r²SCAN ΔSCF on HSE06 geometries gives a Si atom (bonded to 4 N at 1.69 to 1.89 Å; 2.8 Å from the defect's centre; 0.9 Å into the amorphous Si2N2O from the interface) at an N vacancy (charge +1; 3.2 Å into the amorphous Si2N2O from the interface) in a stack of Si2N2O/Si(001) interface (remark: atoms' shifts narrowly missed their lab check; one small model of the interface; the frozen core made Si's shifts 12% too large in test molecules) a defect-induced shift in the Si 2p binding energy of the same atom of 0.63 eV. r²SCAN on r²SCAN+rVV10 geometries predicts that a surface Ni atom (bonded to 5 Si, and to Mg of the adsorbate; 0.1 Å below the adsorbate-free surface's top heavy atom) beside adsorbed MgCp2 (with a ligand detached from its metal) on bare, unpassivated NiSi(010) (space group No. 62, Pnma setting, b shortest) (0.89 nm⁻² coverage) (remark: the thin slab distorts; the surface is metastable, as it has a lower form; partly dissociated, with a bond stretched by over 18%; at best metastable, as a reacted form is lower) has a ground-state partial charge on Ni from Bader analysis of -0.58 e and a Bader charge of Ni with the core hole (hole charge included) of -0.20 e. r²SCAN+rVV10 predicts that the etch step *Al + *OH + HCl(g) → *Al-Cl + H2O(g) (HCl turning OH into H2O) on hydroxylated α-Al2O3(1-102), with 4.1 terminal OH and 4.1 bridging OH per nm² (1.22 nm² cell) (remark: not checked against measurements; a better way to the gas may need less) has a desorption energy of the gas-phase product of 1.68 eV. rev-vdW-DF2 gives N2 on Al/Ru-terminated RuAl(110) a change in zero-point vibrational energy (ZPVE) upon adsorption of 0.06 eV, an adsorbate net charge from Bader charge analysis of -0.27 e, a ΔΦ_ads at an area of 1.01 nm² per adsorbate of 0.18 eV and a top harmonic vibrational frequency of the adsorbed species of 2129 cm⁻¹. DFT (r2SCAN) gives H migration by the interstitial mechanism in HfB2 (space group P6/mmm) (at the highest saddle for diffusion in three dimensions, H next to 2 B) a minimum H-B distance of 1.27 Å, a d(H–nearest ideal B site) of 1.08 Å and a hydrogen hopping distance of 1.13 Å. LAK on r²SCAN geometries predicts that the 12 Zn atoms in amorphous In-Ga-Zn-O (In:Ga:Zn = 1:4:1) (pristine, quenched model 8) (remark: such values missed their lab check; a learned potential made the glass) has a mean absolute ⁶⁷Zn quadrupolar coupling constant C_Q over all sites of 24.9 MHz, a mean abs(C_Q) of ⁶⁷Zn (8 sites, Zn–O CN = 4) of 23.8 MHz and a mean abs(C_Q) of ⁶⁷Zn (4 sites, Zn–O CN = 5) of 27.0 MHz. DFT (LDA) predicts that a bilayer of WSSe (Se-W-S from the bottom) on WSSe (S-W-Se from the bottom) in AbA BcB stacking (under a vertical pressure of 4 GPa, sites lettered from the bottom, anions in capitals) (remark: not checked against measurements) has a valence-band maximum (VBM) vs. vacuum above the slab of -5.723 eV and a conduction band edge with respect to the vacuum level above the slab of -4.515 eV. r²SCAN ΔSCF on r²SCAN+rVV10 geometries predicts that a surface Ti atom (bonded to 5 N, and to Cl of the adsorbate; 0.1 Å above the adsorbate-free surface's top heavy atom) beside the adsorbed product of the step TiCl4 → TiCl3* + Cl* on clean TiN(100) (0.86 nm⁻² coverage) (remark: its lab check passed, but had no case like this; not fully relaxed in its magnetic state; its calibration, in a metal, may not carry over; the product may have lower forms) has a Ti 2p3/2 core-level binding energy relative to EF (calibrated against one experimental peak) of 455.32 eV. r²SCAN+rVV10 predicts that one HF molecule on free-standing monolayer h-BN with a triangular 16-atom hole (ten B and six N) whose 12 rim atoms are replaced by O (TS for traversing the defect, its two faces distinct once relaxed, one named upper by convention) (remark: within the noise) has a 5th highest harmonic vibrational frequency of the guest with the sheet fixed of 23 cm⁻¹ and an imaginary wavenumber along the reaction path (frozen sheet) of 30 cm⁻¹. HSE06 ΔSCF on r²SCAN+rVV10 geometries predicts that an N atom (in H7NSi3; bonded to 3 Si) of reacted trisilylamine (split into H7NSi3 (on N) and 2 × H (on Ga)) on bare GaN(10-10) (coverage 1.01 per nm²) (remark: not checked against measurements; other products may be lower) has a ΔBE(N 1s) vs. gas-phase SiH3(NSi2H6) (reference N bonded to 3 Si) of -0.72 eV. r²SCAN on HSE06 geometries gives the (Si_{N}–Si_{N}) defect complex in β-silicon nitride (charge -1, spin 1/2, on the N site with 3 Si at a mean 1.73 Å and the N site with 3 Si at a mean 1.73 Å, about C1 symmetry, nucleus: Si with 4 Si at 2.17 to 2.25 Å, part of the defect, 3.31 Å from the atom with the most spin) (remark: this charge is never the stable one; the isotropic part lacks core polarization) a ²⁹Si Fermi contact term of 4.05 MHz and a silicon-29 dipolar hyperfine coupling constant (A∥ − A_iso)/2 of -0.34 MHz. DFT (r2SCAN) predicts that a single O atom inserted into amorphous NbN (in one cell, at the highest saddle of the easiest endless path, with nearby atoms Nb 2.09, Nb 2.13, Nb 2.21, Nb 2.29, Nb 2.36 Å away, without zero-point energy) (remark: not checked against measurements; a cell of the glass isn't fully settled; the settled glass's own saddles weren't calculated, which makes the barrier unsure; for H in metallic glasses such barriers are mostly above the measured ones; a learned potential made the glass) has an activation energy for permeation per atom relative to triplet O2 gas of -1.41 eV and an activation energy of the diffusion coefficient of 2.91 eV. r²SCAN+rVV10 gives a surface O atom (bonded to Zn, and to C of the adsorbate; accepting an H bond from O; 0.7 Å above the adsorbate-free surface's top heavy atom) beside intact adsorbed Mo(CO)6 on hydroxylated wurtzite ZnO(0001), with 5.6 bridging OH per nm² (coverage 0.92 per nm²) (remark: the slab has an unscreened polarization field; a bond of the surface opens) a d_O-Zn of 2.01 Å, a bond length between surface O and adsorbate C of 1.28 Å and a H···A hydrogen-bond length (accepted from O) of 1.93 Å. LAK on r²SCAN geometries gives an O atom (bonded to 3 Ga at 1.85 to 1.95 Å) in amorphous In-Ga-Zn-O (In:Ga:Zn = 2:3:1) (pristine, quenched model 8) (remark: such values missed their lab check; a learned potential made the glass) an oxygen-17 quadrupolar coupling C_Q of 6.00 MHz. r²SCAN ΔSCF on r²SCAN+rVV10 geometries gives an O atom (bonded to C and Si, and to Hf of the surface; one of 2 alike) of intact adsorbed Si(OEt)4 on surface-fluorinated (-111)-oriented monoclinic HfO2 (fluorine areal density 18.3 nm⁻²) (0.76 nm⁻² coverage) (remark: not checked against measurements; the surface is metastable, as it has a lower form; a bond of the surface opens) an O 1s binding energy shift vs. O bound to C and Si in gaseous Si(OEt)4 of 2.42 eV, an initial-state part of the O 1s shift (relative to O bonded to C and Si in gaseous Si(OEt)4) of 3.55 eV and a final-state (screening) part of the O 1s shift (relative to O bonded to C and Si in gaseous Si(OEt)4) of -1.13 eV. DFT (r2SCAN) predicts that the (B_{Si}–V_{Si}) defect complex in 3C-silicon carbide (lowest-energy configuration for each charge state) (remark: the spin is unsure; the pair may not be bound; not checked against measurements) has a relaxation volume of the defect with charge -2, electron chemical potential at the VBM of -3.3 Å³, a relaxation volume at charge -2, Fermi level at the bottom of the conduction band of -2.4 Å³, a min. slope of formation energy vs. (001) biaxial tensile strain across orientational variants of the defect, q = -2, EF = VBM of 33 meV/%, a (dE_f/dε_∥)_max over orientations, (001) biaxial strain, tension positive, q = -2, EF = E_VBM of 79 meV/%, a strain derivative of the defect formation energy for uniaxial stress along [110] (tensile strain positive), charge state -2, EF at the VBM, minimum over defect orientations of 3 meV/% and a formation energy change per unit tensile strain under [110] uniaxial stress, highest value over orientations, q = -2, EF at the valence band maximum of 54 meV/%. transition-state theory on PBEsol gives a single Ag adatom on Ir(110) (remark: the same calculation in r2SCAN+rVV10 missed its lab check on barriers) a jump rate per path in the next-easiest direction after the easiest at 25 °C of 2.9e-05 s⁻¹, a jump rate per path in the next-easiest direction after the easiest at 100 °C of 0.076 s⁻¹, a jump rate per path in the next-easiest direction after the easiest at 250 °C of 600 s⁻¹ and a jump rate per path in the next-easiest direction after the easiest at 400 °C of 88000 s⁻¹. RPBE gives an atom of molybdenum in place of silicon at the coincidence boundary between Si-terminated (111) CoSi2 and Ta-terminated (0001) TaN of the WC structure type (one solute atom per 0.86 nm², with TaN strained -2.2% and -2.2% to fit a 7:12 surface-cell match at 10.9° rotation) (remark: the same calculation in r2SCAN missed its lab check; an idealized interface, with no sites tried inside the TaN; may depend strongly on the coverage; the conductor would break within itself first) a Rice-Wang ΔW_sep per solute, solute retained on the cleaved CoSi2 surface (< 0 embrittling) of 0.33 eV. PBE0-D3(BJ)//ωB97X-D3(BJ) gives the gas-phase dissociative ionization e⁻ + GaMe3(py) → GaMe3 + pyridine⁺ + 2 e⁻ (py: pyridine) (remark: not checked against measurements) a thermodynamic threshold energy at 0 K of 9.71 eV. r²SCAN molecular dynamics predicts that the recoil ejection of F from the surface of α-cristobalite SiO2(101) with 4.9 × 10¹⁴ F atoms/cm² (F on top of the slab with 1 F-Si bond to the surface, kicked 50° off the outward normal along a random unobstructed azimuth, 1.63 nm² lateral cell, 0 K) (remark: not checked against measurements) has an outward E_kin of F after escape (estimate for 8.901 eV recoil) of 0.19 eV, an outward E_kin of F after escape (estimate for 9.567 eV recoil) of 0.28 eV, an outward E_kin of F after escape (estimate for 11.49 eV recoil) of 0.88 eV and an outward E_kin of F after escape (estimate for 15.84 eV recoil) of 2.67 eV. LAK on r²SCAN geometries predicts that an H atom (of a hydroxyl; nearest O at 0.979 and 1.98 Å; its O has In at 2.16 Å (which has 5 O), In at 2.36 Å (7 O), In at 2.47 Å (6 O)) at interstitial H (charge +1; as a hydroxyl; nearest metals In at 2.7 Å, In at 2.7 Å, In at 2.8 Å, In at 2.9 Å and In at 3.0 Å) in amorphous InGaO_x (In/Ga = 3/1) (remark: such values missed their lab check, which had only other elements; a learned potential made the glass; includes a lasting rearrangement of the glass) has a ²H quadrupole coupling constant C_Q of 0.251 MHz and an electric-field-gradient (EFG) asymmetry η of 0.05. r²SCAN on r²SCAN+rVV10 geometries gives a surface Ga atom (bonded to H and 3 O; level with the adsorbate-free surface's top heavy atom) beside reacted SiH(NMe2)3 (split into C4H12N2Si (on Ga and O), H (on Ga) and C2H6N (on Ga)) on bare β-Ga2O3(010) (coverage 0.73 per nm²) (remark: the surface is metastable, as it has a lower form; other products may be lower) a ground-state partial charge on Ga from Bader analysis of 1.65 e and a Bader charge of Ga with the core hole (hole charge included) of 2.03 e. rev-vdW-DF2 predicts that surface decomposition of CH3C(CH)O* to CH3CCH* + O* on the Al termination of NiAl(100) (remark: not checked against measurements) has an energy of reaction with all species adsorbed separately of -0.80 eV. B3LYP-D4/C-PCM gives aqueous AlF2(H2O)-NHAl(OH)2(H2O) (before any attack on the bond shown by the dash) an Al–N distance to the leaving group of 1.907 Å.